First-principles data

Compound, Symmetry, System, Theory, Thermopower at n = 10¹⁹ cm⁻³ and T = 600 K within the constant scattering time approximation [μV K⁻¹], Electron inertial (conductivity) effective mass at 600 K for n = 10¹⁹ cm⁻³ [m₀], Fermi surface complexity factor at an electron concentration of 10¹⁹ cm⁻³ and 600 K, "n-type PF_max (600 K, τ = 10 fs) [μW/(cm K²)]", Maximum n-type power factor along the best axis at 600 K (τ = 10 fs) [μW/(cm K²)], Ratio of the maximum n-type power factor along the best axis to the worst-axis power factor at the same carrier concentration and 600 K
cadmium zinc arsenide CdZnAs2, "Pca21, no. 29", "temperature: 600, bands: hse06, doping: 19", "Boltzmann transport at a constant relaxation time (r2SCAN's bands fitted to HSE06's, with spin-orbit coupling)", -355, 0.24, 5.9, 33.1, 41.1, 2.1
CuAuGaAlTe4, "I-4, no. 82", "temperature: 600, bands: hse06, doping: 19", "Boltzmann transport at a constant relaxation time (r2SCAN's bands fitted to HSE06's, with spin-orbit coupling)", -240, 0.19, 2.0, 13.6, 17.0, 2.6